Compound & Method & Remark & d(Ir–C) at the transition state for the bond being cleaved [Å] & ν$_{imag}$ of the transition state (magnitude, slab frozen) [cm-1] & net adsorbate charge at the transition state from Bader analysis [e] & ZPE(TS) − ZPE(reactant state) [eV] \\
\hline
the reaction Ir(CH2CHCH2)2* → Ir(CH2CHCH2)* + CH2CHCH2* on Ir(100) & rev-vdW-DF2 & close to its periodic image, so may depend on the cell's size; an earlier saddle may be higher & 3.32 & 176 & -0.31 & -0.03 \\